Calculated properties

NaLa<sub>2</sub>SbO<sub>6</sub> (No. 14) by r2SCAN+U -> magnetic moment 0.0 μB/atom
NiZnSi (No. 129) by r²SCAN -> ΔH<sub>f</sub> -0.2 eV/atom
RbBa<sub>7</sub>Hf<sub>8</sub>N<sub>16</sub> (No. 38) by r²SCAN -> B<sub>0</sub> 106 GPa
Sr<sub>3</sub>AlN<sub>3</sub> (No. 14), (1 0 0)-oriented surface by r2SCAN+rVV10 -> IP 2.0 eV
Ta<sub>2</sub>Os<sub>4</sub>IrGeB<sub>2</sub> (No. 127) by r²SCAN -> magnetic moment 0.0 μB/atom
ScNi<sub>4</sub>Si (No. 65) by GGA-PBEsol -> calculated bandgap energy 0.0 eV
Ni<sub>2</sub>PdGe<sub>3</sub> (No. 65) by r²SCAN -> magnetic moment 0.0 μB/atom
RhAlGe (No. 216) by r²SCAN -> B<sub>0</sub> 147 GPa